DFT results

r²SCAN+rVV10 gives SnNi2Te3 [P-3m1, no. 164] (remark: metallic, and in good metals electrons carry most of the heat) a K/G of 2.17, a longitudinal sound velocity of 3.35 km/s, a transverse elastic wave velocity vt of 1.79 km/s, a Debye velocity of 2.00 km/s, a T_Debye of 211 K and a κ_min of 0.49 W m⁻¹ K⁻¹.
r²SCAN gives La2Pd2O7 [Fd-3m] a K/G of 2.29, a longitudinal sound velocity of 6.38 km/s, a transverse elastic wave velocity vt of 3.36 km/s, a Debye velocity of 3.75 km/s, a T_Debye of 473 K and a κ_min of 1.3 W m⁻¹ K⁻¹.
r²SCAN gives Pd8Ge [I4/mmm, no. 139] (remark: metallic, and in good metals electrons carry most of the heat) a K/G of 6.15, a longitudinal sound velocity of 4.40 km/s, a transverse elastic wave velocity vt of 1.61 km/s, a Debye velocity of 1.83 km/s, a T_Debye of 221 K and a κ_min of 0.70 W m⁻¹ K⁻¹.
r²SCAN predicts that NiFe2Y [R-3m, no. 166] (remark: metallic, and in good metals electrons carry most of the heat) has a K/G of 2.41, a longitudinal sound velocity of 4.97 km/s, a transverse elastic wave velocity vt of 2.57 km/s, a Debye velocity of 2.87 km/s, a T_Debye of 344 K and a κ_min of 0.91 W m⁻¹ K⁻¹.
r²SCAN predicts that ZnIr2Ti [Fm-3m, no. 225] (remark: metallic, and in good metals electrons carry most of the heat) has a K/G of 2.10, a longitudinal sound velocity of 5.27 km/s, a transverse elastic wave velocity vt of 2.84 km/s, a Debye velocity of 3.17 km/s, a T_Debye of 391 K and a κ_min of 1.0 W m⁻¹ K⁻¹.
r²SCAN+U gives CoLa2GeO6 [P21/c, no. 14] a K/G of 2.18, a longitudinal sound velocity of 6.17 km/s, a transverse elastic wave velocity vt of 3.29 km/s, a Debye velocity of 3.68 km/s, a T_Debye of 479 K and a κ_min of 1.4 W m⁻¹ K⁻¹.
r²SCAN predicts that ZnB9N [R-3m, no. 166] has a K/G of 1.33, a longitudinal sound velocity of 11.3 km/s, a transverse elastic wave velocity vt of 6.92 km/s, a Debye velocity of 7.64 km/s, a T_Debye of 1147 K and a κ_min of 3.6 W m⁻¹ K⁻¹.
r²SCAN predicts that RuCaB4 [Cmmm, no. 65] (remark: metallic, and in good metals electrons carry most of the heat) has a K/G of 1.13, a longitudinal sound velocity of 9.31 km/s, a transverse elastic wave velocity vt of 5.93 km/s, a Debye velocity of 6.52 km/s, a T_Debye of 898 K and a κ_min of 2.5 W m⁻¹ K⁻¹.